{"compound": "4H-silicon carbide", "system": "N interstitial defect neighboring substitutional F on the C site, 4H polytype, charge +1, spin 1/2, on the hexagonal site of C, about Cs symmetry, nucleus: C with 4 Si at 1.85 to 1.89 Å, 2.64 Å from the atom with the most spin, mean of 2 alike", "method": "HSE06", "remark": "a lower, rearranged state exists", "isotropic HFCC for ¹³C [MHz]": 3.31, "¹³C anisotropic hyperfine parameter b (A∥ = a + 2b) [MHz]": 2.48, "Voronoi atomic spin population ρ [electrons]": 0.016, "spin-up minus spin-down s occupation in the atom's PAW sphere [electrons]": 0.001, "PAW-sphere p spin population of the atom [electrons]": 0.010}